Calculated properties

## BaSi7P10 (P1), +1.6% biaxial strain in the (001) plane
SCAN results
remark: doubtful
hole effective mass (harmonic mean over directions): 1.398 m_e

## Cd4HgS3Se2 (Imm2)
r²SCAN results
hole effective mass (harmonic mean over directions): 0.255 m_e

## BiTaLi6O8 (Fmm2)
HSE results
remark: doubtful
hole effective mass (harmonic mean over directions): 2.017 m_e

## Zn3Mg2S2O3 (P1)
r²SCAN results
hole effective mass (harmonic mean over directions): 0.801 m_e